Within DFT-r2SCAN, H interstitial defect in the vicinity of the monoclinic HfO2(001)/a-SiO2 interface (0.6 Å into the monoclinic HfO2 from interface 2, bonded to 1 O at charge +2, bonded to 1 Hf + 1 Si at charge -1) (remark: one site in one model; shallow levels aren't counted; its depth differs with its charge) is found to have a lowest-formation-energy charge state at the VBM of monoclinic HfO2 of 1 e and a q_stable (E_F at CBM of m-HfO2) of -1 e.